Calculated properties

## W3VS5Se3 (P3m1), neutral S-on-Se antisite (site 3 of 3), 36-atom cell
rVV10 results
N(E) within ~0.4 eV of E_F: 0.163 states/eV per atom
spin polarization ratio near the Fermi energy: -26.06 %
total spin moment m_s of the cell: 2.644 Bohr magnetons
maximum site-projected spin moment: 0.800 Bohr magnetons

## IrO2 (Pa-3), H substituting for O, 1 in 16
HSE06 results
N(E) within ~0.4 eV of E_F: 0.460 states/eV per atom

## V4SiSb2 (I4/mcm), (101) surface, 8.4 Å film
WC results
N(E) within ~0.2 eV of E_F: 0.882 states/eV per atom

## MgCd2STe2 (P3m1), (11-20) surface, 6.6 Å film
GGA-PBEsol results
surface energy: 0.3 J/m^2

## PdNiF2 (#166), (11-20) surface plane, 5.7 Å slab
GGA-PBEsol results
average nearest-neighbor distance: 2.065 Å
film thickness (nucleus to nucleus): 4.494 Å
smallest interatomic separation: 1.880 Å

## CaFeNiAs2, film, in (100) orientation,, ~8 Å thick, outermost As replaced by Bi
r²SCAN results
net magnetization: 0.6 μB/atom

## ordered Hf0.5Zr0.5Si (#38), Ga incorporated on the Si sublattice (next to 4 Hf, 2 Si and 3 Zr), 1 out of 12
optB88-vdW results
remark: doubtful: it includes the strain energy of another functional's geometry
energy of substitution: 0.2 eV

## 1T-zirconium(IV) telluride, Ba incorporated on the Zr sublattice, 1 out of 9
rVV10 results
energy of substitution: 0.9 eV

## LaMnSi (P4/nmm), neutral La vacancy, 24-atom cell
GGA-PBEsol results
N(E) within ~0.4 eV of E_F: 0.905 states/eV per atom
spin polarization ratio near the Fermi energy: -36.17 %
total spin moment m_s of the cell: 15.26 Bohr magnetons
maximum site-projected spin moment: 1.877 Bohr magnetons

## CuVO3 (#8)
vdW-DF2 results
theoretical E_g: 1.0 eV

## Fr2BeSe2 (#72), Al incorporated on the Be sublattice, 1 out of 6
SCAN+rVV10 results
remark: doubtful: it includes the strain energy of another functional's geometry
energy of substitution: 1.2 eV

## Y2Pt3AgGe4 (#115)
TPSS results
N(E) within ~0.4 eV of E_F: 0.417 states/eV per atom

## ordered Ge0.2Si0.8 (#141), Al incorporated on the Ge sublattice, 1 out of 10
GGA-PBEsol results
theoretical widest band gap in the vicinity of the Fermi level: 0.303 eV
theoretical E_gap (HOMO-LUMO): 0.000 eV
measured: Ge0.2Si0.8 (alloy, amorphous): optical gap 1.62 eV (film, hydrogenated (a-Si1-xGex:H), glow discharge)

## Sc3Mn2PdGe3 (#38)
GGA-PBEsol results
remark: not the ground state
volume: 16 Å³ per atom

## molybdenum(IV) telluride (MoTe2), Cr incorporated on the Mo sublattice in a sheet, 1 out of 12
HSE06 results
VBM depth below vacuum: 5.2 eV

## TaNi5 (F-43m)
vdW-DF-cx results
N(E) within ~0.4 eV of E_F: 0.930 states/eV per atom

## ZrAg2In (#225)
GGA-PBEsol results
volume: 19 Å³ per atom

## HC2N3 (#36)
PET-MAD-S 1.6 (machine-learned potential) results
volume: 6 Å³ per atom

## Ca4S3 (#166)
r²SCAN results
formation energy: -2.1 eV per atom

## Pd2BiO4 (#2)
r²SCAN results
a-axis lattice constant: 5.734 Å
b-axis length: 6.070 Å
cell parameter along the c axis: 6.440 Å

## TaTi5O12 (C2/m), neutral Ti vacancy (site 1 of 3), 36-atom cell
r²SCAN results
N(E) within ~0.4 eV of E_F: 0.390 states/eV per atom

## RhNi3Si2 (#26), (010) surface plane, 13.8 Å slab
optPBE-vdW results
remark: doubtful: it includes the strain energy of another functional's geometry
surface energy: 2.1 J/m^2

## CdGa4Sb4Se (#8), S incorporated on the Sb sublattice (site 2 of 4), 1 out of 12
GAM results
energy of substitution: 0.1 eV

## Ti3SiO8 (#10), Pd incorporated on the Si sublattice, 1 out of 4
HSE06 results
remark: doubtful: it includes the strain energy of another functional's geometry
energy of substitution: 6.8 eV

## Ag2AlAsS4 (P1), neutral He interstitial, 32-atom cell, from the pure elements
GGA-PBEsol results
formation enthalpy: 0.6 eV

## TiPt12In3 (#123)
GGA-PBEsol results
N(E) within ~0.4 eV of E_F: 0.573 states/eV per atom

## ZnIn2GeN4 (I-42m), (100) surface, 4.8 Å film
GGA-PBEsol results
surface energy: 2.4 J/m^2

## BaAcO2I (#107)
MACE-MPA-0 (machine-learned potential) results
polycrystalline shear modulus in the Voigt-Reuss-Hill approximation: 16.73 GPa
Young's modulus E in the Hill approximation: 43.27 GPa
stiffness matrix element C11: 90.29 GPa
stiffness matrix element C12: 21.60 GPa
stiffness matrix element C13: 14.09 GPa
stiffness matrix element C33: 49.26 GPa

## SnGeSi4 (P3m1), Ga substituting for Ge (next to 1 Ge and 3 Si), 1 in 6
HSE06 results
energy of substitution: 0.1 eV

## CdIn4P4Se (#160), (11-20) surface plane, 8.4 Å slab
PET-OMat-S (machine-learned potential) results
surface energy: 0.5 J/m^2

## SrMg6La5 (#71), (100) surface plane, 8.3 Å slab
vdW-DF3-opt1 results
remark: doubtful: it includes the strain energy of another functional's geometry
surface energy: 0.8 J/m^2

## ZrIrIn5 (#123), neutral In monovacancy (11-fold site), 28-atom cell, μ_i = μ_i(pure element)
HSE06 results
remark: doubtful: it includes the strain energy of another functional's geometry
formation enthalpy: 0.8 eV